DFT results

Ti2TaMoSe8 (space group Cm, no. 8); rVV10; net magnetic moment μ 0.07 μB/atom